Simulation summary

CuCaNaSiC6 (space group #156) by r2SCAN meta-GGA => total magnetic moment per atom 0.0 μB per atom
GaNi7O12 (space group #146), (01-18) facet by r2SCAN meta-GGA => surface energy γ 1.5 J/m^2
Al15Y8LaN24 (space group #1), no spin by r²SCANh => V/N 13 Å³/atom
W6NiLa6CaBa6LiO36 (space group #1), bands: r2scan, kelvin: 600 by r²SCAN+DMFT on the frontier bands at 600 K, paramagnetic => band gap in the paramagnetic state (frontier-band DMFT) 1.8 eV, screened local moment along a single axis in paramagnetic frontier-band DMFT 1 Bohr magnetons